Computed values

Within r2SCAN+SOC, Nb3CrC4 [Pm-3m] is found to have a magnetization M of 0.29 Bohr magnetons per atom. Within HSE06, Gd3AlO [P-4m2] is found to have a magnetization M of 0.00 Bohr magnetons per atom. Within revTPSS, Mn5Ge [P-3m1] is found to have a magnetization M of 2.84 Bohr magnetons per atom. Au2AgCoIn2 [P-4m2] was studied in optB88-vdW (remark: not the ground state), where its magnetization M equals 0.29 Bohr magnetons per atom. Within r2SCAN, CoPd3 [P4/mmm] (+1% biaxial strain in the (001) plane) is found to have a magnetization M of 0.75 Bohr magnetons per atom. In the lab, unstrained CoPd3 (phase not stated) shows a saturation moment per atom of 0.85 μB (extrapolated to 0 K and infinite field, magnetic induction). La2InFeO6 [R-3] (cell parameters taken from La2GaFeO6) was studied in HSE06, where its magnetization M equals 0.50 Bohr magnetons per atom. Within HSE03, Co2NiAl [P4/mmm] is found to have a magnetization M of 0.86 Bohr magnetons per atom. Within PBEsol, VSnPtSe6 [Cm] is found to have a magnetization M of 0.14 Bohr magnetons per atom.